Formula; Space group; Functional; Result
BaHfWO₆; Pnma, No. 62; r2SCAN; cell volume per atom 16.3 Å^3/atom
TiGeRuO₆; Cmm2, No. 35; r2SCAN; magnetization M 0.00 Bohr magnetons per atom